DFT results

MgRh2NiC (P4/mmm), V_Rh× defect, 30-atom simulation cell
functional: optB88-vdW
remark: doubtful: the average over energy may be far from the value at the Fermi level itself, and can even change the other way
density of electronic states g(E) within roughly 0.4 eV on either side of the Fermi level: 0.428 states/eV per atom